According to r²SCAN, a Si vacancy near the interface of SiO2 on the polar faces of 4H-SiC (3.2 Å into the 4H-SiC from interface 1, the Si face, (0001), of 4H-SiC against SiO2) (remark: one site in one model; one charge is only metastable; the same calculation in HSE06 missed its lab check) has a thermodynamic charge-state transition energy (-3/-4) measured from the valence band top of 4H-SiC of 2.89 eV.